Computed values

## AlBeGaSeTe3 (P1, No. 1)
PBEsol+D3 results
electron band mass: 0.23 m_e

## HfO8SrV2 (C2/m, No. 12)
DFT (r2SCAN) results
electron band mass: 1.19 m_e

## Ba4PbTe5 (I4/mmm, No. 139)
DFT (r2SCAN) results
electron band mass: 0.22 m_e

## ordered Na0.5Li0.5NbO2 (P-3m1, No. 164), m/n superlattice, m = 1, n = 1
DFT (r2SCAN) results
remark: doubtful
electron band mass: 1.50 m_e